First-principles data

- amorphous multicomponent oxide with In, Ga and Zn cations in a mole ratio of 1:3:2, Ga atom (neighbours O at 1.87, 1.88 and 1.89 Å; H at 1.56 Å; nearest metal Ga at 2.97 Å; 1.56 Å from the defect) at an O vacancy holding one H (charge +1; as H on metal; the missing O was bonded to 1 In, 1 Ga and 2 Zn; nearest metals Ga at 1.7 Å, Zn at 2.1 Å, Zn at 2.3 Å, In at 2.8 Å and Ga at 3.5 Å): LAK on r2SCAN geometries (remark: such values missed their lab check; a learned potential made the glass) quadrupole coupling C_Q of ⁷¹Ga 17.7 MHz, field-gradient asymmetry η 0.84
- Br-covered Au(100) at a coverage of 0.7 Br atoms/nm², starting from the clean surface, 1.34 nm² cell: r2SCAN+rVV10 number of broken back bonds in the cell 0.0
- amorphous Ga-Zn mixed oxide with a molar Ga-to-Zn ratio of 1:1, O atom (bonded to 1 Ga and 3 Zn at 1.87 to 2.12 Å), defect-free, quenched sample 1: HSE06 on r2SCAN geometries (remark: such values missed their lab check; a learned potential made the glass) quadrupole coupling C_Q of ¹⁷O 2.38 MHz
- a-Al₂O₃ with an OH site density of 7.2 sites/nm², trimethylaluminium adsorbed on a full inhibitor layer of bis(dimethylamino)dimethylsilane (bound by SiMe2(NMe2)2 + H* → SiC4H12N* + C2H7N; 1.8 per nm²), less one molecule per cell,, 1.11 nm² cell: ωB97M-V//r2SCAN+rVV10 (remark: not checked against measurements; includes a rearrangement of the surface; one patch of a glass that a learned potential made; the slab has a lower form) molecular adsorption energy (negative if bound) -1.78 eV
- gas-phase reaction MoCl5(PH3) → MoCl5 + PH3: PBE0-D3(BJ) (remark: this method missed its lab check) bond dissociation enthalpy at 298 K 68.1 kJ/mol, reaction entropy at 298 K and 1 bar 130 J/(mol K)
- single Pd atom on free-standing ML 1T-PtS₂ with a top-bottom S vacancy pair at the shortest possible separation, at the transition state for passing through: r2SCAN+rVV10 deformation energy of the sheet 2.68 eV
- hafnon (HfSiO₄), H–N complex (Hᵢ–N_O), charge -1, spin 1/2, about C1 symmetry, nucleus: O with 1 Si at 1.61 Å and 2 Hf at 2.18 Å, 2.18 Å from the atom with the most spin: DFT-HSE06 (remark: this charge is never the stable one) principal ¹⁷O hyperfine value (smallest in size) 5.06 MHz, principal ¹⁷O hyperfine value (middle in size) 8.96 MHz, principal ¹⁷O hyperfine value (largest in size) 9.37 MHz, core-polarization part of the isotropic ¹⁷O hyperfine coupling 0.00 MHz
- an extra Li atom in porous organosilicate glass (SiCOH) with two methyl groups to three Si, charge +1, mean over cells: DD-PBE0 on r2SCAN geometries (remark: not checked against measurements; the glass is a bond-switching model) barrier to migrate 10 Å from its lowest site 0.68 eV
- V_O defect in the interface region of a-Al₂O₃ on a-SiO₂, 0.5 Å into the amorphous SiO2 from interface 1, total charge +1, reaction: H in the O vacancy → the vacancy + H on a nearby anion: r2SCAN + transition-state theory with a kT/h prefactor (remark: one path at one site in one model; more than one step, with one saddle converged; the products have a lower arrangement; not checked against measurements) log10 of the zero-point-corrected reverse rate per second (at 125 °C) 9.2, log10 of the zero-point-corrected reverse rate per second (at 400 °C) 10.9
- gaseous WSF, name: fluorosulfidotungsten: ωB97M-V//ωB97X-D3(BJ) (remark: not checked against measurements; a ground state's spin is unsure) adiabatic electron affinity 2.15 eV, anion vertical detachment energy 2.27 eV
- bare TiN(100) slab, reaction SiH2I2 → SiH2I* + I* at a full inhibitor layer of aniline (bound by aniline → C6H6N* + ½ H2; 4.5 per nm²), 1.78 nm² cell: r2SCAN+rVV10 (remark: not checked against measurements; the top may be a constrained point on the way into the layer) transition-state energy (relative to the separated reactants) 0.81 eV
- β-Si₃N₄, Cr substituting for Si, neutral, 2 unpaired electrons: r2SCAN + T-matrix (remark: not checked against measurements; leaves out scattering by the defect's spin or reorientation; this method makes the pure crystal's conductivity far too high) resonant phonon-scattering frequency 5.4 THz
- gas-phase dissociation MoCl5(NHMe2) → MoCl4(NHMe2) + Cl: PBE0-D3(BJ)//ωB97X-D3(BJ) (remark: not checked against measurements) bond dissociation energy at 0 K 1.79 eV
- hydroxylated α-quartz SiO₂(0001) (9.7 geminal OH/nm²), surface Si atom (bonded to 3 O, and to O of the adsorbate; 1.0 Å below the adsorbate-free surface's top heavy atom) beside reacted atomic O (turned into HO2 (with OH from the slab, on Si)), coverage 0.70 per nm²: r2SCAN+rVV10 (remark: other products may be lower) shortest bond length Si-O 1.61 Å, longest bond length Si-O 1.62 Å, bond length Si-O (to the adsorbate) 1.65 Å
- sublimation reaction 2 WOCl₄(s) → W₂Cl₈O₂(g), chain structure, space group I4, 1 formula unit per primitive cell: rev-vdW-DF2 (remark: this method missed its lab check on differences between like compounds) change in zero-point energy on sublimation -4.4 kJ/mol
- bare Co(0001), etch step HF(g) → F (on 3 Co) + H (on 3 Co) (HF breaking its H-F bond), 0.84 nm² cell: r2SCAN+rVV10 (remark: not checked against measurements) adsorption energy before reaction (negative if bound) -0.24 eV, reaction energy (from the separated reactants to the product) -1.31 eV
- Cu (Fm-3m), cleavage on the (211) plane, cut between atomic planes 0.73 Å apart: PBEsol on rescaled r2SCAN geometries (remark: not checked against measurements) relaxed work of separation (both faces together, in the 1×1 cell) 3.76 J/m², rigid work of separation (both faces together, unrelaxed) 3.85 J/m², peak traction (in rigid separation, estimated at r2SCAN's peak opening) 23.8 GPa
- gaseous GeF2Cl2, name: dichlorodifluorogermane: ωB97M-V//ωB97X-D3(BJ) change in the cation's energy on relaxing from the neutral's geometry -0.64 eV, change in the anion's energy on relaxing from the neutral's geometry -1.54 eV
- the reaction Ru(chd)(CO)3(g) + 3 [Al(N(CH3)2)3]2(g) → RuAl6(s) + chd(g) + 9 HN(CH3)2(g) + 9 CH3NCH2(g) + 3 CO(g), chd: 1,3-cyclohexadiene: r2SCAN+rVV10//rev-vdW-DF2 (remark: this method missed its lab check, putting depositions too far uphill) electronic reaction energy 23.09 eV, reaction free energy with each gas at 1 bar (200 °C) 7.43 eV, reaction free energy with each gas at 1 bar (300 °C) 4.43 eV, reaction free energy with each gas at 1 bar (400 °C) 1.46 eV
- Al (Fm3̄m), interstitial N atom at a coherent twin interface on the (111) plane: RPBE on rescaled r2SCAN geometries (VASP) (remark: not checked against measurements) segregation energy (on the lowest site in the fault, negative if bound) -0.005 eV
- ZrO2 (Pca21), Ir on Zr's site: r2SCAN with HSE06 band edges (remark: such peaks were too low in GaN) emission peak if radiative (electron capture at charge 0) 1.97 eV
- clean W(110) surface, reaction Zr(NMe2)4 → C8H23N4Zr* + H* (by C-H scission; Zr(NMe2)4 = tetrakis(dimethylamido)zirconium) at a full inhibitor layer of acetylacetone (enol) (bound by Hacac → C5H7O2* + ½ H2; 2.7 per nm²), less one molecule per cell,, 1.48 nm² cell: r2SCAN+rVV10 Bader charge of the reacting W atom at the transition state 0.19 e, Bader charge of the reacting C atom at the transition state 0.06 e, Bader charge of the reacting H atom at the transition state -0.16 e
- lanthanum-doped Hf₀.₅Zr₀.₅O₂ in the polar Pca2_1 phase, La on 12.5% of cation sites with compensating V_O on 3.12% of O sites, stress-free, one quasi-random Hf14Zr14La4O62 cell, lowest unconstrained path found for polarization reversal in 32 formula units: DFT-r2SCAN (remark: not checked against measurements) switching barrier 75.6 meV per formula unit
- H_i in a-In-Ga-Zn-O (In:Ga:Zn = 3:1:2), mean over O sites bonded to 2 In + 1 Zn: DFT-r2SCAN (remark: a learned potential made the glass; not checked against measurements) energy relative to the average O site (charge +1) -0.30 eV
- the gas-phase dissociative electron attachment e⁻ + InMe(iBu) → In(iBu) + CH3⁻: PBE0-D3(BJ)//ωB97X-D3(BJ) (remark: not checked against measurements) thermochemical threshold energy at 0 K 1.24 eV
- NiYGe₃ (Cmmm), r2SCAN structure, axes a < c < b: r2SCAN + Boltzmann transport with a constant mean free path (remark: this method missed its lab check; a component's sign depends on the scattering that is assumed; the bands' parts of the mean Hall coefficient nearly cancel, so unequal scattering could change even its sign; so anisotropic that a polycrystal's value can lie far from the mean) ordinary weak-field Hall coefficient at 295 K (negative if electron-like) (field along a) -0.062 ×10⁻¹⁰ m³/C, ordinary weak-field Hall coefficient at 295 K (negative if electron-like) (field along b) 4.84 ×10⁻¹⁰ m³/C, ordinary weak-field Hall coefficient at 295 K (negative if electron-like) (field along c) -3.26 ×10⁻¹⁰ m³/C, ordinary weak-field Hall coefficient at 295 K (negative if electron-like) (averaged over directions) 0.506 ×10⁻¹⁰ m³/C
- beta-Ga₂O₃, N substituting for O, threefold (two tetrahedral Ga neighbors) O site, charge +1, N relaxed off the site, no free-carrier scattering, 1e20 defects/cm³, averaged over directions: r2SCAN + T-matrix and Boltzmann transport (remark: this method missed its lab check on dopants that give free carriers; the defect's scattering is probably a little low; probably a little high, from the phonon mesh) reduction of the lattice thermal conductivity at 300 K 11 %, added thermal resistivity at 300 K 6.4 m K/kW
- one Al atom incorporated in the a-SiC:H network with 42% H, charge 0, mean over cells: DFT-r2SCAN (remark: not checked against measurements; the glass is a bond-switching model) barrier to migrate 10 Å from its lowest site 2.95 eV
- bare Si(100), with buckled dimers (p(2×2)), etch step CHF3(g) → CHF2 (on 1 Si) + F (on 1 Si) (CHF3 breaking its C-F bond), 1.18 nm² cell: rev-vdW-DF2//r2SCAN+rVV10 (remark: not checked against measurements) adsorption energy before reaction (negative if bound) -0.23 eV, reaction energy (from the separated reactants to the product) -2.50 eV
- polar Pca2₁ phase of Hf₀.₅Zr₀.₅O₂ with 12.5 cat.% Sn, stress-free, one quasi-random Hf14Zr14Sn4O64 cell, uniform polarization reversal with the polar and spacer layers swapping roles: DFT-r2SCAN (remark: the same calculation in r2SCAN+rVV10 missed its lab check; real films switch at far lower fields) intrinsic coercive field from the path's steepest slope (forward) 10.9 MV/cm, intrinsic coercive field from the path's steepest slope (backward) 12.1 MV/cm
- ZnTe (F-43m), interstitial Ru: r2SCAN+rVV10 (remark: this charge state isn't settled) distance from the Ru atom to its nearest neighbour, Zn (charge +1) 2.69 Å
- aqueous Si-N bond rupture in the Si(OSiH₃)₂(NH₂)-NHSiH₃ cluster model of Si oxynitride with HF as the etching species, 3 further explicit waters, etchant at 1 mol/L, associative path: PBE0-D3(BJ)/SMD//B3LYP-D4 (remark: this method missed its lab check) Gibbs energy of the reactant complex relative to the separated reactants (25 °C) 11.1 kJ/mol, Gibbs energy of the first transition state relative to the separated reactants (Si-F forms, 25 °C) 26.4 kJ/mol, Gibbs energy of the first intermediate relative to the separated reactants (adduct, 25 °C) -21.9 kJ/mol, Gibbs energy of the second transition state relative to the separated reactants (Si-O forms, 25 °C) 24.7 kJ/mol, Gibbs energy of the second intermediate relative to the separated reactants (adduct, 25 °C) 15.6 kJ/mol, Gibbs energy of the third transition state relative to the separated reactants (2 H transfers, 25 °C) 25.4 kJ/mol